First-principles data

(0001) face of beta-Si$_{3}$N$_{4}$ carrying 6.0 NH$_{2}$ sites and 6.0 NH sites per nm², band of the antisymmetric N-H stretch of weakly hydrogen-bonded NH2 bonded to Si (4 modes per cell) at the reacting site before the step N-H* + Hf(MeCp)2Me(OMe) → N-Hf(MeCp)2(OMe)* + CH4, slab model with a cell area of 1.5 nm² | r²SCAN+rVV10 (remark: such values missed their lab check in r2SCAN+rVV10; rough for a hydrogen-bonded group) | Morse-estimated fundamental ν$_{01}$ 3441 cm^-1